Crystal & Space group & Theory & Remark & Energy of mixing ΔE_mix (reference states: MgRh₄Zn₂Ge and CdRh₄Zn₂Ge, both in space group P4/mmm) [meV per atom] \\
\hline
MgCdRh8Zn4Ge2 & I4/mmm & DFT (LDA) & doubtful: it includes the strain energy of another functional's geometry & 1.275 \\